rhombohedral Ce-Rh compound Ce3Rh2 in R-3, rhombohedral | DFT (r2SCAN) | computed energy band gap 0.00 eV
monoclinic calcium platinum indium germanide Ca2Pt2In3Ge in Cm, monoclinic | DFT (r2SCAN) | spectral position of the reflectivity minimum 490 nm | reflectivity at the dip 48 %
orthorhombic zirconium gallium telluride Zr2GaTe in Cmcm, orthorhombic | r2SCAN+rVV10 | lightness (L*) 70 | CIELAB a* 1 | color parameter b* 1 | metric chroma C*ab 2
KNaTe in Pnma | r2SCAN+rVV10 | conduction-band effective mass along c 0.23 m₀ | electron effective mass along a 0.25 m₀ | me*[010] 0.26 m₀
tetragonal Pd-In compound PdIn6 in P4/mmm, tetragonal | DFT (r2SCAN) | electronic DOS at the Fermi energy 0.44 per eV per atom
orthorhombic barium iron nitride BaFe2N2 in Ibam, orthorhombic | DFT (r2SCAN) | mean atomic spin moment of iron including its induced spin density 2.97 μ_B
trigonal Nb4Ge2CN in P-3m1, trigonal | DFT (r2SCAN) | modulus of rigidity 95.3 GPa | modulus of elasticity in tension 248 GPa | Poisson's ratio ν 0.30 | density 7.91 g/cm³ | bulk modulus B 207 GPa | universal anisotropy index (5G_V/GR + KV/KR − 6) 1.2
orthorhombic calcium cobalt germanide CaCoGe2 in Cmcm, orthorhombic | DFT (r2SCAN) | spectral position of the reflectivity minimum 480 nm | reflectivity at the dip 35 %
orthorhombic La-Y-Co-Cu compound LaYCoCu in Amm2, orthorhombic | DFT (r2SCAN) | net spin moment 0.11 μ_B/atom
orthorhombic strontium gold scandium sulfide SrAuScS3 in Pnma, orthorhombic | DFT (r2SCAN) | mean atoms-in-molecules (AIM) charge on Sr 1.55 e | mean atoms-in-molecules (AIM) charge on Au -0.04 e | mean atoms-in-molecules (AIM) charge on Sc 1.87 e | mean atoms-in-molecules (AIM) charge on S -1.12 e
orthorhombic cesium cobalt actinium fluoride CsCoAcF6 in Imma, orthorhombic | r2SCAN+U | net spin moment 0.00 μ_B/atom
monoclinic Au-In compound Au5In4 in C2/m, monoclinic | DFT (r2SCAN) | width of the hyperbolic region 0.00 eV | average interband dielectric loss factor ε″ over the 800–2500 nm band 55
tetragonal Fe-Ir-Al compound FeIrAl2 in P4/mmm, tetragonal | DFT (r2SCAN) | Fe 3d projected DOS at the Fermi level (states/eV per Fe atom) 0.33 | Ir 5d projected DOS at the Fermi level (states/eV per Ir atom) 0.098 | Al 3p projected DOS at the Fermi level (states/eV per Al atom) 0.064
tetragonal palladium gallium antimonide Pd6GaSb in P4/mmm, tetragonal | DFT (r2SCAN) | resistivity × MFP, worst axis 42.2 ×10⁻¹⁶ Ω m²
trigonal silver scandium telluride AgScTe2 in P-3m1, trigonal | r2SCAN + spin-orbit coupling | energy separation of the spin-split valence bands 0.00 meV | valence-band spin-splitting coefficient α 0.00 eV Å | spin splitting ΔCB 0.00 meV | conduction band spin splitting parameter αc 0.00 eV Å
cubic nickel iron oxide Ni2FeO4 in Fd-3m, cubic | r2SCAN+U | Ni 3d projected DOS at the Fermi level (states/eV per Ni atom) 0.37 | Fe 3d projected DOS at the Fermi level (states/eV per Fe atom) 0.18 | O 2p projected DOS at the Fermi level (states/eV per O atom) 0.41